MACE-MPA-0+D3(BJ) (machine-learned potential) run on Hg2CdMgSeTe3 (Cm) finished: volume = 33.2 Å³ per atom
DFT-HSE06 run on BiAlCa2O6 (I4/m) finished: density = 5.832 g/cm³, mean distance to the nearest neighbour = 2.031 Å, lattice constant a = 5.437 Å, lattice constant c = 7.939 Å, mean distance from the Ca site to its 8 nearest neighbours = 2.582 Å
DFT-r2SCAN run on La2N (P4/mmm) finished: resistivity at 300 K = 56.4 μΩ cm
PET-OMat-S (machine-learned potential) run on AuKS2 (Pmmm) finished: energy of formation = -0.58 eV per atom
DFT (LDA) run on L12 Pd3Fe finished: net moment = 1.05 μB per atom [lab value: saturation moment per atom = 1.09 μB (Cu3Au type, 0 K, ordered state)]
DFT-r2SCAN run on Lu2RuNi3 (R-3m), -1.2% biaxial strain in the (10-10) plane (remark: without LO-TO splitting) finished: top optical phonon = 294 cm⁻¹
DFT-PBEsol run on Al2RhPt (I-4m2) finished: elastic constant C13 = 140.2 GPa, elastic constant C33 = 273.5 GPa, elastic constant C44 = 23.23 GPa, Drude plasma energy (mean over directions) = 5.422 eV, Drude plasma energy (in the basal plane) = 5.785 eV, Drude plasma energy (along c) = 4.611 eV
DFT-HSE06 run on Ag4Li2InGa (P4/mmm) finished: calculated band gap = 0.00 eV
MACE-MPA-0 (machine-learned potential) run on ZnAuPdZr (F-43m) finished: lowest optical phonon at the zone centre (negative if imaginary) = 83.62 cm⁻¹
DFT (LDA) run on Pt3Ni2Au (P4/mmm), at 10 GPa finished: density of states within about 0.2 eV of the Fermi level = 1.504 states/eV per atom, spin polarisation near the Fermi level = -10.67 %, largest spin moment on one atom = 0.335 μB
DFT-HSE06 run on ZnPt3Ag2 (P4/mmm) finished: calculated band gap = 0.00 eV
DFT-PBEsol run on Zn2Pd4YCa (P-6m2) finished: energy of formation = -0.69 eV per atom
DFT (LDA) run on Al6As5N (P31m) finished: volume = 19.7 Å³ per atom
WC run on BiNiLa (F-43m), sheared by +3.6% between the [001] and [110] axes finished: calculated band gap = 0.32 eV
DFT-HSE06 run on In3AlPAs3 (Pmm2) finished: lowest optical phonon at the zone centre (negative if imaginary) = 51.45 cm⁻¹
r2SCAN+D3(BJ)-ATM run on ZnCdMg2Te4 (P-42m) finished: static permittivity = 8.7